Calculated properties

The initial uptake of Mo(CO)6 after the inhibitor hexafluoroacetylacetone (enol) (100 Pa; a layer with a one-molecule gap in each cell wherever it stays) on bare Mo(110) vs. a-SiO₂ (4.1 OH/nm²) (10 Pa precursor partial pressure) was studied in transition-state theory on r²SCAN+rVV10 (no better than guessing on published processes) (remark: this method missed its lab check on sticking probabilities; first steps on ideal surfaces, not a film's selectivity; one patch of a glass that a learned potential made; the slab has a lower form; this approach missed its lab check on selectivity; uptake on Mo(110) is rough), where its log10 of the uptake rate on Mo(110) over that on SiO2 (150 °C) equals 9.9, its log10 of the uptake rate on Mo(110) over that on SiO2 (250 °C) equals 8.8 and its log10 of the uptake rate on Mo(110) over that on SiO2 (350 °C) equals 7.7.